Calculated properties

compound; case; theory; remark; vertical level for charge 0 → -1 above the VBM of orthorhombic HfO2 [eV]; Franck-Condon relaxation energy in charge state -1 after the vertical transition from 0 [eV]; vertical level for charge -1 → 0 above the VBM of orthorhombic HfO2 [eV]; Franck-Condon relaxation energy in charge state 0 after the vertical transition from -1 [eV]; mass-weighted displacement ΔQ between charge states 0 and -1 [amu^½ Å]
H interstitial (H_i) near the interface, o-HfO2(100) on a-Al2O3; interface 2, 6.3 Å deep in orthorhombic HfO2, binds 1 O when in charge state +1 and 2 Hf when in charge state -1; HSE06 hybrid DFT; "one site in one model; a metastable level; the H stays a proton, with its electrons on the stack's own atoms; this method missed its lab check; includes rebonding"; 6.06; 3.69; 0.61; 1.76; 8.1